{"compound": "CaZrGe2O7", "space_group": "C2", "method": "r²SCAN", "calculated least direct gap [eV]": 4.86}
{"compound": "Bi5Fe2O12", "space_group": "C2/m", "method": "r2SCAN+U", "magnetisation [T]": 0.00, "lead of parallel spins over the best other order [meV per magnetic atom]": -7}
{"compound": "cubic NiO", "system": "temperature: 300", "method": "r2SCAN+U", "share of the heat-carrying phonons' scattering that is by four-phonon collisions at 300 K by the Boltzmann equation in r2SCAN+U [%]": 8.9, "free path beyond which half of the heat is carried at 300 K by the Boltzmann equation in r2SCAN+U [nm]": 161.2, "rise in the lattice thermal conductivity in r2SCAN+U at 300 K with one isotope of each element [%]": 4.1}
{"compound": "monoclinic NaInW2O8", "space_group": "P2/c", "method": "r²SCAN", "bulk modulus [GPa]": 94}
{"compound": "orthorhombic ZnGeAsP", "space_group": "I2_12_12_1", "method": "r2SCAN+rVV10", "lattice thermal conductivity in its best direction at 300 K by the Boltzmann equation in r2SCAN [W/(m K)]": 24.43}
{"compound": "Mg2GeO4", "space_group": "Fd-3m", "method": "r2SCAN0, of the electrons alone, at long wavelengths", "birefringence": 0.000, "refractive index": 1.722, "experiment": "refractive index 1.768 (spinel, at 589 nm)"}
{"compound": "tetragonal LaC", "space_group": "I4/mmm", "method": "r²SCAN", "energy of formation [eV/atom]": 0.24}
{"compound": "orthorhombic Mn2VO5", "space_group": "Pnma", "method": "HSE06", "remark": "the magnetic order is undecided", "net moment [μB/atom]": 0.12}
{"compound": "monoclinic BaSrLuBiO6", "space_group": "Pc", "method": "r²SCAN", "volume [Å³/atom]": 15.0}
{"compound": "rhombohedral Ta4C3", "space_group": "R3m", "method": "r²SCAN", "energy of formation [eV/atom]": -0.65}
{"compound": "tetragonal NbAu (102)", "space_group": "P4/nmm", "method": "r²SCAN", "surface energy [J/m2]": 1.89}
{"compound": "rhombohedral Ba2BiNbO6 (11-20)", "space_group": "R-3", "method": "r²SCAN", "remark": "may be polar", "surface energy [J/m2]": 1.10}
{"compound": "rhombohedral TlGe3SbTe5", "space_group": "R3m", "method": "r2SCAN+rVV10", "calculated band gap [eV]": 0.43}
{"compound": "AlCrO3", "space_group": "R-3", "system": "temperature: 300", "method": "HSE06", "share of the heat-carrying phonons' scattering that is by four-phonon collisions at 300 K by the Boltzmann equation in HSE06 [%]": 2.1, "free path beyond which half of the heat is carried at 300 K by the Boltzmann equation in HSE06 [nm]": 75.4}
{"compound": "monoclinic Sc2NiSi (100)", "space_group": "P2_1/m", "system": "spin polarisation off", "method": "r2SCAN+rVV10", "work function [eV]": 3.33}
{"compound": "alpha-Li3BN2", "method": "r²SCAN", "density [g/cm³]": 1.78, "energy above competing phases [meV/atom]": -200, "cohesive energy [eV/atom]": 4.37, "experiment": "Li3BN2 (α, tetragonal, P42212): density 1.75 g/cm³ (experimental density)"}